DFT results

HSEsol run on Ti2NbTa3C6 (#156), neutral vacancy on the Ti sublattice (site 1 of 2), 48 atoms per supercell finished: density of states within about 0.4 eV of the Fermi level = 0.222 states/eV per atom
PBEsol run on Co8Mn4V3Ta (#221) finished: density of states within about 0.4 eV of the Fermi level = 0.863 states/eV per atom, spin polarisation near the Fermi level = 25.96 %, largest spin moment on one atom = 3.046 μB, energy of mixing from TaMnCo2 and VMnCo2 in the Fm-3m structure = 5.175 meV/atom
BLYP run on IrGe4 (#152), Pt substituting for Ir, on 1 of 6 sublattice sites finished: density of states within about 0.4 eV of the Fermi level = 0.232 states/eV per atom
HSE06 run on InAg2Mg8 (#44) finished: density of states within about 0.4 eV of the Fermi level = 0.281 states/eV per atom
r2SCAN run on Pd3V (#194), Pt substituting for Pd, on 1 of 18 sublattice sites finished: density of states within about 0.4 eV of the Fermi level = 0.742 states/eV per atom, spin polarisation near the Fermi level = 52.30 %, net spin moment of the cell = 7.494 μB, largest spin moment on one atom = 1.403 μB
LDA run on Rh3Ti4 (#148) finished: density of states within about 0.4 eV of the Fermi level = 1.111 states/eV per atom
mTASK run on Ir3Mn (#187) finished: density of states within about 0.4 eV of the Fermi level = 0.885 states/eV per atom
LDA run on CuAgIr3Ru5 (#156) finished: density of states within about 0.4 eV of the Fermi level = 1.020 states/eV per atom, spin polarisation near the Fermi level = 0.15 %, largest spin moment on one atom = 0.273 μB
r2SCAN+SOC run on Sn2Zn3CuPt (#194), Mg substituting for Sn, on 1 of 12 sublattice sites finished: density of states within about 0.4 eV of the Fermi level = 0.239 states/eV per atom
OFR2 run on Sn4PdIr2 (#166), Pb substituting for Sn (6-fold site), on 1 of 16 sublattice sites finished: density of states within about 0.4 eV of the Fermi level = 0.434 states/eV per atom
r2SCAN run on Zr2ZnN (R-3m), Hf substituting for Zr, 1 in 14 finished: density of states within about 0.4 eV of the Fermi level = 0.434 states/eV per atom
r2SCAN run on Ti3HfC2 (#164), neutral vacancy on the Ti sublattice, 36 atoms per supercell finished: density of states within about 0.4 eV of the Fermi level = 0.719 states/eV per atom
LDA run on Ba2RhPdGa (P4/nmm), neutral Pd-on-Ga antisite, 30-atom cell finished: density of states within about 0.4 eV of the Fermi level = 0.506 states/eV per atom
r2SCAN+D3(BJ)-ATM+SOC run on perovskite AlTi3C finished: density of states within about 0.4 eV of the Fermi level = 0.626 states/eV per atom
PBEsol run on IrV2Ti (#216), neutral Ti-on-vanadium antisite (next to 4 Ti and 4 V), 32 atoms per supercell finished: density of states within about 0.4 eV of the Fermi level = 0.835 states/eV per atom
HSE06 run on hexagonal SnNi3 finished: density of states within about 0.4 eV of the Fermi level = 0.399 states/eV per atom
r2SCAN+rVV10 run on B2 RuV, Mn substituting for vanadium, on 1 of 16 sublattice sites finished: density of states within about 0.4 eV of the Fermi level = 0.951 states/eV per atom, spin polarisation near the Fermi level = 55.92 %, net spin moment of the cell = 15.2 μB, largest spin moment on one atom = 3.883 μB
PBEsol run on Ni4Pt4Fe5 (#2) finished: density of states within about 0.4 eV of the Fermi level = 1.072 states/eV per atom, spin polarisation near the Fermi level = -41.21 %, largest spin moment on one atom = 2.821 μB
PBEsol run on Fe2Ta2LaSr3O12 (#1), F substituting for O (site 3 of 12), F doping level: 8.33% (remark: doubtful: two programs disagree under PBEsol) finished: density of states within about 0.4 eV of the Fermi level = 0.307 states/eV per atom, spin polarisation near the Fermi level = -99.93 %, net spin moment of the cell = 8 μB, largest spin moment on one atom = 3.508 μB
MGGAC run on In3YTe4 (#166), neutral vacancy on the In sublattice (site 1 of 2), 32 atoms per supercell finished: density of states within about 0.4 eV of the Fermi level = 0.274 states/eV per atom
HSE06 run on Au5Ag6Cu (Immm) finished: density of states within about 0.4 eV of the Fermi level = 0.231 states/eV per atom
vdW-DF3-opt2 run on Al5InSrBa4 (#187), La substituting for Ba (14-fold site), on 1 of 12 sublattice sites finished: density of states within about 0.4 eV of the Fermi level = 0.663 states/eV per atom
PBEsol run on Hf4RhZn (P4/mmm), Ti substituting for Hf (13-fold site), 1 in 16 finished: density of states within about 0.4 eV of the Fermi level = 0.671 states/eV per atom
AM05 run on Ga3La (#194), Si substituting for Ga, on 1 of 18 sublattice sites finished: density of states within about 0.4 eV of the Fermi level = 0.299 states/eV per atom